First-principles data

When Cd₂SSeTe₂Zn₂ (Pmm2, No. 25) is calculated with GGA-PBE, the ρ is 5.241 g/cm³, the average nearest-neighbour interatomic distance is 2.558 Å, the cell parameter a is 4.279 Å, the b is 8.706 Å, the unit-cell edge length c is 6.139 Å and the average distance between Cd and its 4 nearest neighbours is 2.732 Å. We ran GGA-PBEsol on HfSn3Ge2Si2O16 (P1) and found that its ρ is 3.963 g/cm³, its average nearest-neighbour interatomic distance is 1.734 Å, its cell parameter a is 7.395 Å, its b is 7.399 Å, its unit-cell edge length c is 9.183 Å and its average distance between Sn and its 4 nearest neighbours is 1.948 Å. We ran GGA-PBEsol on Ge₂HfN₈Si₂Sn (P1, No. 1) and found that its ρ is 6.217 g/cm³, its average nearest-neighbour interatomic distance is 1.799 Å, its cell parameter a is 5.789 Å, its b is 5.833 Å, its unit-cell edge length c is 6.042 Å and its average distance between Sn and its 4 nearest neighbours is 2.023 Å. When CdMg₃S₃Se₃Zn₂ (P31m, No. 157) is calculated with GGA-PBEsol, the ρ is 3.841 g/cm³, the average nearest-neighbour interatomic distance is 2.410 Å, the cell parameter a is 7.031 Å, the unit-cell edge length c is 6.555 Å, the average distance between Zn and its 4 nearest neighbours is 2.409 Å and the average distance between Cd and its 4 nearest neighbours is 2.601 Å.